Simulation summary

## hydroxylated m-ZrO₂(-111) with 4.5 × 10¹⁴ bridging OH/cm², reaction O-H* + Ru(tmm)(CO)3 → O-Ru(CO)3(tmm·H)* (Ru(tmm)(CO)3 = tricarbonyl(trimethylenemethane)ruthenium) at a full inhibitor layer of bis(dimethylamino)dimethylsilane (bound by SiMe2(NMe2)2 + H* → SiC4H12N* + C2H7N; 2.3 per nm²), 1.33 nm² surface unit cell, gas-phase pressure of 10 Pa
transition-state theory on optB88-vdW//r2SCAN+rVV10 results
remark: not checked against measurements; from a constrained structure, not a true saddle; other bonds change too; the final products' energy is unknown; the reference layer relaxed to a lower form; with estimated vibrations
base-10 logarithm of the per-site net rate in s⁻¹ at 150 °C, assuming no competing reactions: -49.8
base-10 logarithm of the per-site net rate in s⁻¹ at 250 °C, assuming no competing reactions: -40.4
base-10 logarithm of the per-site net rate in s⁻¹ at 350 °C, assuming no competing reactions: -34.0

## diamond cubic Si (space group Fd-3m), Y on Si's site, with the pure elements as reservoirs
rev-vdW-DF2 with HSE06 band edges results
remark: not converged with the cell's size; not checked against measurements
defect formation energy at mid-gap: 2.22 eV
favored charge state for the Fermi level at the gap center: -1 e

## m-Hf₀.₅Zr₀.₅O₂ (010) slab in vacuum (P21/c, 6 cation layers), Hf and Zr occupying alternate planes, 2×1 surface unit cell, adsorbate-free
r2SCAN+rVV10 results
remark: not checked against measurements; the k-mesh can miss a band edge
mean electron affinity χ of the two faces, referenced to the bulk conduction band minimum: 3.90 eV

## aqueous cleavage of the Si-O bond of Si(OPO(OH)2)(OSiH3)2-OSiH3 (a cluster model of SiO2) by F⁻, plus 3 explicit H2O, etchant conc. 1 M, proceeding associatively
PBE0-D3(BJ)/SMD//B3LYP-D4 results
remark: this method missed its lab check
ΔG of the reactant complex vs. separated reactants (25 °C): -26.5 kJ/mol
ΔG at 25 °C from the separated reactants to the first transition state (Si–F bond formation with hydrogen transfer): 3.1 kJ/mol
Gibbs free energy of the intermediate (adduct) relative to the separated reactants at 25 °C: -20.5 kJ/mol
Gibbs free energy of TS2 (Si–O bond cleavage with H transfer) relative to the separated reactants at 25 °C: -4.7 kJ/mol
ΔG of the product complex vs. separated reactants (25 °C): -19.3 kJ/mol

## isolated slab with 6 metal-atom layers built from bulk ferroelectric Pca21 HfO₂ in the (001) orientation, polar axis c, 1×2 cell, with 2 × (OH⁻ added on the positive face and H⁺ added on the negative face), doped with 1 Al for Hf and 1 interstitial H per 52 Å² cell, dopants in the outermost cation layer at the polarization's negative face
r2SCAN on r2SCAN+rVV10 geometries results
remark: not checked against measurements
energy to incorporate Al from α-Al₂O₃ and H₂O while expelling monoclinic HfO₂: -0.976 eV per Al

## gaseous SiN, name: silicon mononitride
ωB97M-V//ωB97X-D3(BJ) results
proportion of N 2p character in the vertically ionised molecular orbital: 65 %
proportion of Si 3p character in the vertically ionised molecular orbital: 18 %
proportion of Si 3s character in the vertically ionised molecular orbital: 10 %
proportion of N 2s character in the vertically ionised molecular orbital: 4 %
fraction of the orbital vacated by vertical ionization not spanned by the occupied free-atom shells: 4 %
root-mean-square (RMS) radius of the orbital from which the electron is removed in vertical ionization: 1.4 Å

## first transition state in the aqueous cleavage of the Si-O bond of SiF2-O in the ring SiF2O(SiH2O)4 (a cluster model of SiO2) by HF with H3O⁺, 3 further explicit waters, etchant at 1 mol/L, its parts already together, associative path; at this point: Si-F forms and H transfer
ωB97M-V/SMD//B3LYP-D4 results
Wiberg bond order (WBO) of the silicon–oxygen bond to the leaving group: 0.74
charge of the central Si in Knizia's intrinsic atomic orbital scheme: 2.03 e
charge of the departing O atom in the intrinsic atomic orbital basis: -1.01 e
forming-bond Si–F Wiberg index: 0.18

## amorphous Si₃N₄ surface with 4.3 NH₂ nm⁻² and 4.3 NH nm⁻², reaction Mo(cht)(CO)3 → Mo(cht)(CO)2* + CO (Mo(cht)(CO)3 = tricarbonyl(cycloheptatriene)molybdenum) at a full inhibitor layer of acetic acid (bound by AcOH + NH2* → C2H3O2* + NH3; 4.3 per nm²), less one molecule per cell,, surface cell area 1.16 nm²
HSE06-D3(BJ)//r2SCAN+rVV10 results
remark: not checked against measurements; its edge-sharing tetrahedra may be unusually reactive; one patch of a glass that a learned potential made; the slab has a lower form
apparent activation energy relative to the separated reactants: 0.85 eV
activation barrier relative to the adsorbed state: 1.74 eV
inhibitor-induced shift in transition-state energy (inhibited minus uninhibited surface, each at its best site): 0.36 eV
ΔE, separated reactants → adsorbed products: 0.65 eV
reaction energy from the separated reactants to the separated products: 0.85 eV

## amorphous In-Ga-Zn oxide (In:Ga:Zn = 1:3:2), O atom (neighbours Ga at 1.90 Å (which has 3 O), Ga at 2.14 Å (5 O), In at 2.20 Å (5 O), In at 2.21 Å (5 O); 2.29 Å from the defect) at an O vacancy (charge +1; the missing O was bonded to 1 In, 1 Ga and 2 Zn; nearest metals Ga at 1.6 Å, Zn at 1.9 Å, Zn at 2.3 Å, In at 2.7 Å and Ga at 3.5 Å)
HSE06 on r2SCAN geometries results
remark: a learned potential made the glass; this form is never the stable one in HSE06
l = 0 component of the spin population in the atom's PAW augmentation sphere: 0.006 electrons
atomic p spin population (PAW sphere): 0.048 electrons

## reaction Si2* → 2 Si* on Si-terminated PtSi(011) (axes b < a < c)
rev-vdW-DF2 results
remark: not checked against measurements
ΔEr (each adsorbed species calculated separately): 0.30 eV

## uncovered (0001) face of cobalt, surface Co atom (bonded to 9 Co, and to Al of the adsorbate; level with the adsorbate-free surface's top heavy atom; one of 3 alike) beside reacted AlEt3 (split into C4H10Al (on Co) and C2H5 (on Co)), adsorption density 1.19 nm⁻²
RPBE ΔSCF on r2SCAN+rVV10 geometries results
remark: its lab check passed, but had no case like this; other products may be lower; about the mean of a spin-split line
Co 2p3/2 BE shift from the substrate signal: -0.11 eV

## bixbyite In₂O₃, Pd replacing In, Wyckoff 8a site with 6 O neighbours, mean distance 2.18 Å, chemical potentials set to the elemental phases
rev-vdW-DF2 with HSE06 band edges results
remark: not checked against measurements
defect formation energy at mid-gap: 2.24 eV
favored charge state for the Fermi level at the gap center: 1 e

## α-cristobalite SiO2(101) with 4.9 single silanols per nm², reaction O-MoCl4* + H2O + H2O → O-MoCl3(OH)* + HCl + H2O (co-reactant's ligand exchange; following O-H* + MoCl5 → O-MoCl4* + HCl; the grafted Mo is bonded to one O of the surface), 1.63 nm² cell
transition-state theory on HSE06-D3(BJ)//r2SCAN+rVV10 results
remark: r2SCAN+rVV10 missed its lab check on barriers; the products lie above the transition state; the saddle may be that of another motion
lg(k/s⁻¹), intermediate → TS, at 100 °C: 2.4
lg(k/s⁻¹), intermediate → TS, at 200 °C: 4.9
lg(k/s⁻¹), intermediate → TS, at 300 °C: 6.6
lg(k/s⁻¹), intermediate → TS, at 400 °C: 7.8

## InGaZnO4 (space group P2/m), vacancy of Zn next to interstitial H, with its cations ordered, net spin 1 μB at charge +2 and 0 μB at charge +1
r2SCAN results
remark: one charge would lose its carrier to a band; such energies were too low in their lab check
vertical optical emission energy, conduction band to defect, charge +2 before capture: 1.29 eV
E_opt (vertical), hole photoionization to the valence band from charge +2: 0.50 eV

## non-crystalline Al₂O₃ with 7.2 surface OH groups per square nanometer, pinacolborane adsorbed, surface cell area 1.11 nm²
transition-state theory on optB88-vdW//r2SCAN+rVV10 results
remark: not checked against measurements; includes a surface proton's move; one patch of a glass that a learned potential made; the slab has a lower form
Arrhenius activation energy for molecular desorption (250 °C): 1.20 eV
log10[k_des,mol (s⁻¹)] at 150 °C: 4.1
log10[k_des,mol (s⁻¹)] at 250 °C: 6.9
log10[k_des,mol (s⁻¹)] at 350 °C: 8.7
log10[k_des,mol (s⁻¹)] at 450 °C: 10.0

## wurtzite GaN (space group P63mc), Ge on Ga's site next to interstitial N, charge 0, Cs symmetry, local vibrational mode: the 2nd highest of 5, mostly of atoms other than the defect's N
PBEsol at r2SCAN's lattice results
harmonic vibrational frequency: 908 cm-1

## gaseous SiCl3I, name: trichloroiodosilane
r2SCAN-D4//ωB97X-D3(BJ) results
adiabatic ionization potential: 9.65 eV

## gaseous In(acnac), acnac: 4-methylamino-3-penten-2-onato
PBE0-D3(BJ) results
r(In-N) between the central atom and the ligand: 2.305 Å
r(In-O) between the central atom and the ligand: 2.188 Å
intrinsic atomic orbital partial charge on the central indium: 0.42 e
q_Bader(In), central atom: 0.69 e

## cubic BN, complex formed by a B vacancy defect and a N vacancy defect, charge -1, spin 1/2, about Cs symmetry, nucleus: B with 4 N at 1.47 to 1.59 Å, 3.05 Å from the atom with the most spin, mean of 2 alike
HSE06 results
e²qQ/h for ¹¹B: -1.30 MHz
ηQ: 0.08
Voronoi spin population of the atom: -0.002 electrons
local s-channel spin population (PAW-sphere projection): -0.001 electrons
PAW-sphere p spin population of the atom: -0.003 electrons

## rutile SnO2 (space group P42/mnm), Hf on Sn's site, neutral, 1e20 defects/cm³
PBEsol (partly with r2SCAN force constants) + T-matrix and Boltzmann transport results
remark: the same calculation in r2SCAN missed its lab check
average rate of phonon scattering by defects at 1.5 THz: 0.86 ns⁻¹
average rate of phonon scattering by defects at 2 THz: 17 ns⁻¹
average rate of phonon scattering by defects at 3 THz: 41 ns⁻¹
average rate of phonon scattering by defects at 4 THz: 28 ns⁻¹
average rate of phonon scattering by defects at 6 THz: 16 ns⁻¹
average rate of phonon scattering by defects at 8 THz: 37 ns⁻¹

## the reaction cyclo[CH2CH2CH2CH2CHCH]* → cyclo[CH2CH2CH2CHCHCH]* + H* on Si-terminated tetragonal WSi2(112)
r2SCAN+rVV10//rev-vdW-DF2 results
remark: the same calculation in rev-vdW-DF2 missed its lab check
energy barrier for the surface reaction from the adsorbed initial state: 0.77 eV
saddle-point energy with respect to the gaseous reactant: -0.79 eV

## lone Se atom on a substrate-free pristine SiO₂ bilayer with a hexagonal lattice, at the top of the permeation barrier
RPBE-D3(0) on r2SCAN+rVV10 geometries results
net spin magnetic moment μs: 2 Bohr magnetons

## amorphous oxide with a metal composition of In:Ga:Zn = 3:1:1, O atom (bonded to 3 In and 1 Zn; 3.24 Å from the defect) at an O vacancy holding one H (charge +1; as H on metal; the missing O was bonded to 1 In and 3 Zn; nearest metals Zn at 2.0 Å, Zn at 2.1 Å, Zn at 2.4 Å, In at 2.5 Å and In at 3.0 Å)
LAK on r2SCAN geometries results
remark: such values missed their lab check; a learned potential made the glass
¹⁷O quadrupole coupling constant (C_Q): -1.95 MHz

## H_ad–Mn_W complex, free-standing 2H-phase WSe₂ single layer
HSE06 results
remark: the same atoms are lower as another defect; such sites, shapes and spins missed their lab check
Bader charge of Mn for the defect in charge state -1: 1.02 e
d_min(H–Se) in charge state -1: 1.49 Å
height of the H atom above the outermost atomic plane (q = -1): 1.15 Å
Bader charge of H for the defect in charge state -1: -0.10 e
net spin polarization N_↑ − N_↓ in the -2 charge state: 4 Bohr magnetons
d_min(Mn–Se) in charge state -2: 2.42 Å

## the reaction Ru(C2H5)Cp(CO)2* → Ru(C2H4)Cp(CO)2* + H* on Ru(10-11)
rev-vdW-DF2 results
dTS(C-H), breaking bond: 1.55 Å
ν_imag of the transition state (magnitude, slab frozen): 862 cm-1
net QTAIM charge on the adsorbate in the transition state: -1.19 e
ΔE_ZPE‡ for the forward reaction: -0.16 eV

## reaction EtCpH* → (EtCp)* + H* on Si-terminated CoSi2(111), EtCpH: 1-ethylcyclopentadiene
r2SCAN+rVV10//rev-vdW-DF2 results
remark: the same calculation in rev-vdW-DF2 missed its lab check
energy barrier for the surface reaction from the adsorbed initial state: 0.94 eV
saddle-point energy with respect to the gaseous reactant: -0.54 eV

## RuCl(CO)₃ adspecies on the Al termination of RuAl(100)
r2SCAN+rVV10//rev-vdW-DF2 results
remark: the same calculation in rev-vdW-DF2 missed its lab check; some starts fell apart, so it may be short-lived
formation energy referenced to solid Ru and gas-phase CH₄, H₂O, HCl and H₂: 3.43 eV

## Ni5Al3 (space group Cmmm), (110) top surface, current in that plane and perpendicular to [001], single crystal with fully diffuse surfaces, with the a axis shorter than b
r2SCAN + a Boltzmann size-effect model results
remark: not checked against measurements; its bulk resistivity comes from a calculation that missed its lab check
resistivity at 295 K for a film thickness of 5 nm: 28.1 μΩ-cm
resistivity at 295 K for a film thickness of 10 nm: 21.8 μΩ-cm
resistivity at 295 K for a film thickness of 20 nm: 18.4 μΩ-cm

## gas-phase ligand-exchange reaction Pt(CH₂CHCH₂)₂ + Zn(C₂H₅)₂ → Pt(CH₂CHCH₂)(C₂H₅) + Zn(CH₂CHCH₂)(C₂H₅)
transition-state theory with Eckart tunneling on r2SCAN-D4//ωB97X-D3(BJ) results
remark: not checked against measurements
log10(k∞/cm³ molecule⁻¹ s⁻¹) at 100 °C: -21.6
log10(k∞/cm³ molecule⁻¹ s⁻¹) at 200 °C: -19.1
log10(k∞/cm³ molecule⁻¹ s⁻¹) at 300 °C: -18.3
log10(k∞/cm³ molecule⁻¹ s⁻¹) at 400 °C: -17.8

## CH₃C(CH₂)O(ads) → CH₃CO(ads) + CH₂(ads) on Cu(111)
harmonic transition-state theory on r2SCAN+rVV10//rev-vdW-DF2 results
remark: the same calculation in rev-vdW-DF2 missed its lab check on barriers
200 °C forward rate constant, log10(k/s⁻¹): -3.2
300 °C forward rate constant, log10(k/s⁻¹): -0.4
400 °C forward rate constant, log10(k/s⁻¹): 1.6
base-10 logarithm of the per-site reverse rate constant in s⁻¹ at 300 °C and unit coverages: 10.9

## isolated neutral Ge–Pd atom pair, lowest electronic state identified
scalar-relativistic r2SCAN results
E_HOMO at R = 1.3 Å: -4.01 eV
E_HOMO at R = 1.4 Å: -4.24 eV
E_HOMO at R = 1.5 Å: -4.35 eV
E_HOMO at R = 1.6 Å: -4.44 eV
E_HOMO at R = 1.8 Å: -4.53 eV
E_HOMO at R = 2 Å: -4.55 eV

## rock-salt MgO, Zr replacing Mg, charge state +2
r2SCAN results
distance between Zr and its 6 nearest O neighbours: 2.09 Å
Zr–O bond-stretching stiffness for each of the 6 O atoms closest to Zr: 7.3 eV/Å²